DFT results

compound, system, functional, remark, mean Bader charge on the bonded F neighbors before the kick [e], mean Bader charge on the bonded Hf neighbors before the kick [e], mean Bader charge on the bonded O neighbors before the kick [e]
"F-modified a-HfO2 (O → 2 F, 2.5 per nm²), initially bare", "recoil ejection of HfF from the surface, outward-normal kick to the whole HfF group incl. shared ligands, 3 Hf-O, 3 Hf-F and 1 F-Hf bonds to the surface, Hf 2.83 Å below the highest atom, 1.19 nm² cell, 0 K", r2SCAN meta-GGA, a learned potential made the glass, -0.76, 2.67, -1.26